Computed values

Calculations on the reaction B-O + CH3OH → B-OCH3 + H-O of one molecule with one B-O bond in borophosphosilicate glass with three B and two P to 14 Si (modelled as Si28B6P4O75) (at one 1.38 Å bond picked for a low transition state, with the attacked B bonded to 3 O, and the leaving O to 1 B and 1 Si at an angle of 127° to the bond, in the product) with r2SCAN+rVV10 (remark: the glass is a bond-switching model) yield a distance between the attacked B and the leaving O of 2.75 Å, a d(B–O) between the attacked atom and the O from the molecule of 1.35 Å, a separation of the migrating hydrogen from the molecule-derived oxygen of 3.98 Å and a leaving O–transferred H separation of 0.97 Å. Calculations on an N vacancy with added H near the interface of SiO2 on the polar faces of GaN (5.9 Å into the GaN from interface 2, the N face, (000-1), of GaN against SiO2) with TASK (remark: one site in one model; the passivant doesn't stay bonded at the defect; the same calculation in HSE06 missed its lab check) yield an E(+2/0) − EV, with EV of GaN of 1.83 eV. With HSE, we obtain for the Sb–vacancy pair in diamond-cubic germanium in Fd-3m, no. 227 (at the measured lattice, charge -1, spin 1, about C3v symmetry, nucleus: Ge with 4 Ge at 2.45 to 2.50 Å, 2.5 Å from the atom with the most spin, mean of 6 alike) (remark: the ground state is unsure; probably depends on the cell's size) a Voronoi spin population of the atom of 0.056 electrons, a net s-electron spin within the atom's projector augmented-wave sphere of 0.004 electrons, a p-orbital spin population in the atom's PAW sphere of 0.027 electrons and a d contribution to the site's PAW-sphere spin magnetisation of 0.002 electrons. Calculations on diffusion of the pair of substitutional S and a vacancy on Ru sites along the Σ7 (321)[-111] symmetric tilt grain boundary in CsCl-type RuAl with r²SCAN (remark: not checked against measurements; the defect's lowest form includes an antisite, and might come apart) yield a defect formation energy at the boundary minus that of the same defect in bulk RuAl of -1.50 eV. Calculations on zinc- and tin-codoped wurtzite GaN, with 25% and 25% of cation sites occupied, respectively (zero external stress, random alloy modelled by one Ga24Zn12Sn12N48 SQS) with r2SCAN+rVV10 yield a volumetric mass density of 6.379 g/cm^3. With rev-vdW-DF2//r2SCAN+rVV10, we obtain for CHF3 adsorbed on a bare In0.5Ga0.5As(110) slab (adsorbed as the whole molecule, 0.69 per square nanometre) (remark: the same calculation in r2SCAN+rVV10 missed its lab check; the alloy is an ordered stand-in) an adsorption energy, defined as E(adsorbate/surface) − E(surface) − E(free adsorbate) of -0.21 eV. With HSE, we obtain for Cu on Y's site in cubic Y2O3 in Ia-3 (charge +1, spin 1/2, on the Y site with 6 O at a mean 2.28 Å, about C1 symmetry) a N↑ − N↓ summed over all Cu atoms of 0.00 electrons, a N↑ − N↓ summed over all O atoms of 1.03 electrons and a N↑ − N↓ summed over all Y atoms of -0.03 electrons. With HSE06 on r2SCAN geometries, we obtain for an H atom (neighbours Zn at 1.75 Å (which has 3 O), In at 1.87 Å (3 O); nearest O at 2.41 and 2.55 Å) at an O vacancy holding two H (charge 0; as two H on metals; the missing O was bonded to 3 In and 1 Zn; nearest metals In at 1.7 Å, Zn at 2.3 Å, In at 2.4 Å, In at 2.7 Å and In at 3.6 Å) in a-InZnO (In:Zn = 1:3) (remark: such values missed their lab check, which had only other elements; a learned potential made the glass) a ²H quadrupole coupling C_Q (eQV_zz/h) of 0.061 MHz and a quadrupolar asymmetry parameter ηQ of 0.30. Calculations on a primary Te recoil in antimony telluride (tetradymite structure, site with 6 Sb neighbours, 140 atoms, T = 0 K, r2SCAN+rVV10 lattice, knock-on along [0.61 -1 0.39 -0.08] at 37° to the closest bond direction, path passing 1.6 Å from the Te atom 4.0 Å ahead) with r2SCAN molecular dynamics yield a maximum displacement of the primary knock-on atom after a recoil of 6.91 eV of 1.95 Å, a maximum displacement of the primary knock-on atom after a recoil of 9.95 eV of 2.56 Å, a maximum displacement of the primary knock-on atom after a recoil of 11.9 eV of 2.89 Å, a maximum displacement of the primary knock-on atom after a recoil of 14.3 eV of 3.29 Å, a maximum displacement of the primary knock-on atom after a recoil of 17.2 eV of 3.81 Å and a maximum displacement of the primary knock-on atom after a recoil of 18.8 eV of 3.99 Å. With RPBE ΔSCF on r2SCAN+rVV10 geometries, we obtain for a C atom (bonded to 3 H and N) of intact adsorbed MeNH2 on clean Mo(110) (surface coverage 0.89 nm⁻²) (remark: its lab check passed, but had no case like this) a C 1s binding energy (referenced to the Fermi level, calibrated to one measured line) of 285.94 eV. Calculations on CH2C(CH2)NC on the Ni-terminated (100) surface of δ-Ni2Si (axes b < a < c) bearing 8.6 SiCl species per nm² (slab cell with a surface area of 1.05 nm²) with optB88-vdW//rev-vdW-DF2 (remark: the same calculation in rev-vdW-DF2 missed its lab check on clean surfaces; the layer has a lower arrangement that the search missed) yield a formation energy E_f with respect to gaseous CH4, NH3 and H2 of 7.98 eV. Calculations on SiC in P63mc (wurtzite structure, in tension along [10-10], other stresses relaxed) with r²SCAN yield a small-strain Young's modulus of 512 GPa. With r²SCAN, we obtain for a Zn atom (bonded to 3 O; to 4 O without the defect; 2.08 Å from the defect) at an O vacancy (charge 0; the missing O was bonded to 1 In and 3 Zn; nearest metals Zn at 1.7 Å, In at 1.8 Å, Zn at 2.1 Å, Zn at 2.2 Å and Zn at 3.2 Å) in a-InZnO (In:Zn = 1:5) (remark: not checked against measurements; a learned potential made the glass; includes a lasting rearrangement of the glass; with the core hole its sign may differ) a Zn 1s binding energy shift in the initial-state approximation, relative to the Zn mean in the pristine film of 0.92 eV and a Zn 1s BE shift (initial state only, same atom, defective minus pristine) of 0.86 eV. Calculations on an O atom (neighbours Ga at 1.83 Å (which has 4 O), Zn at 1.93 Å (4 O), In at 2.14 Å (4 O); 2.96 Å from the defect) at an O vacancy holding one H (charge 0; as H on metal; the missing O was bonded to 2 In and 2 Zn; nearest metals Zn at 1.7 Å, Zn at 1.8 Å, Ga at 2.7 Å, In at 2.7 Å and Ga at 3.3 Å) in amorphous InGaZnO4 (cooled at 270 K/ps) with HSE06 on r2SCAN geometries (remark: not checked against measurements; a learned potential made the glass; it may ionize in a larger cell; this form is never the stable one in HSE06) yield a one-third of the trace of the ¹⁷O hyperfine tensor of -131 MHz, a ¹⁷O HFC tensor principal value of least magnitude of -112 MHz, a ¹⁷O hyperfine coupling Ayy (intermediate-magnitude principal value) of -112 MHz and a largest-magnitude ¹⁷O A-tensor principal component of -169 MHz. Calculations on an O atom (bonded to 1 In and 2 Ga; 3.76 Å from the defect) at interstitial H (charge +1; as a hydroxyl; nearest metals Ga at 2.5 Å, In at 2.7 Å, In at 3.0 Å, Zn at 3.0 Å and Ga at 3.1 Å) in a-InGaZnO (In:Ga:Zn = 1:2:1) with HSE06 on r2SCAN geometries (remark: such values missed their lab check; a learned potential made the glass) yield a C_Q (e²qQ/h) of ¹⁷O of 5.49 MHz. With HSE, we obtain for substitutional Mn on the In site in monoclinic ordered In0.125Al0.875N in Cm, no. 8 (ordered structure, atoms exchanged with the bulk elements) (remark: a hybrid suits this metal reservoir poorly; not checked against measurements) a formation energy (EF = Eg/2) of -0.83 eV, a most stable charge state with the Fermi level at midgap of -1 e, a formation energy at the VBM for charge state +2 of -2.84 eV, a formation energy at the VBM for charge state +1 of -2.10 eV, a formation energy at the VBM for charge state 0 of -0.77 eV and a formation energy at the VBM for charge state -1 of 1.44 eV. With ωB97M-V//ωB97X-D3(BJ), we obtain for the gas-phase reaction Ta(NH2)Cl4 + NH3 → Ta(NH2)2Cl3 + HCl an Eckart κ(T) for the highest transition state at T = 100 °C of 1, an Eckart κ(T) for the highest transition state at T = 200 °C of 1, an Eckart κ(T) for the highest transition state at T = 300 °C of 1 and an Eckart κ(T) for the highest transition state at T = 400 °C of 1. With r2SCAN+rVV10 on rev-vdW-DF2 geometries, we obtain for an ordered monolayer of the thiol C4H10S (R-SH → RS* + H*, R = butyl, H* on a surface anion) on bare AlN(10-10) (remark: not checked against measurements; a small difference, which magnifies errors) a differential reaction energy per molecule from 2.59 to 3.24 molecules/nm² (negative = favorable) of -3.6 eV and a differential reaction energy per molecule from 3.24 to 4.32 molecules/nm² (negative = favorable) of -3.1 eV. With r2SCAN molecular dynamics, we obtain for a primary W recoil in tungsten disulfide (2H, PKA with 6 S neighbours, 150 atoms, T = 0 K, r2SCAN+rVV10 lattice, direction [0.69 0.31 -1 -0.51], 31° from the closest bond vector, passing 1.2 Å from the S atom 2.1 Å ahead) (remark: not checked against measurements) a threshold displacement energy for any permanent damage of 16.4 eV and an Ed (Frenkel defect, not necessarily of the primary knock-on atom) of 16.4 eV. Calculations on the band of the W-F stretch of F bonded to Ru and W (the higher in wavenumber of 2 such; one mode per cell) at the reacting site before the step WF5* → WF4* + F* (earlier: WF6 dissociates at its bond to F) on clean Ru(0001) (1.0 nm² per periodic cell) with r2SCAN+rVV10 (remark: not checked against measurements) yield an IR band intensity per simulation cell (electric field along the surface normal) of 0.1 km/mol. Calculations on B2H6 adsorbed on chlorinated rutile TiO2(110), with 2.6 terminal Cl and 2.6 bridging Cl per nm² (coverage 0.87 per nm², intact) with RPBE-D3//r2SCAN+rVV10 (remark: not checked against measurements; depends on the slab's thickness; at best metastable, as a reacted form is lower in r2SCAN+rVV10) yield an adsorption energy, defined as E(adsorbate/surface) − E(surface) − E(free adsorbate) of -0.57 eV. With r²SCAN, we obtain for La diffusion via vacancies in orthorhombic rhodium silicide in Pnma, no. 62 (at a Si lattice site with a paired Si vacancy, cell axes ordered b < a < c) a QTAIM charge of La in the ground-state configuration of 1.44 e, a magnetic moment of La in the lowest-energy state of 0 Bohr magnetons, a defect relaxation volume in the ground state of 10.0 Å³, a minimum La-Rh distance in the ground state of 2.63 Å and a minimum La-Si distance in the ground state of 3.14 Å. With HSE, we obtain for V_O near the Al2O3/Al0.25Ga0.75N(0001) interface (z = 0.8 Å into the a-Al2O3 from interface 1, Al0.25Ga0.75N Ga face (0001) against amorphous Al2O3, coordinated by 2 Al and 1 Ga) (remark: one site in one model) a shortest Al···Al separation across the vacancy, charge state 0 of 2.71 Å. Calculations on substitutional Be on the Ga site complexed with substitutional F on the O site in β-gallium oxide (charge +1, spin 1/2, on the Ga site with 4 O at a mean 1.84 Å and the O site with 3 Ga at a mean 1.91 Å, about C1 symmetry, nucleus: Ga with 6 O at 1.91 to 2.13 Å, 2.13 Å from the atom with the most spin) with HSE (remark: the isotropic part lacks core polarization) yield a gallium-69 contact hyperfine constant of -32.9 MHz and a ⁶⁹Ga anisotropic hyperfine parameter b (A∥ = a + 2b) of -0.37 MHz.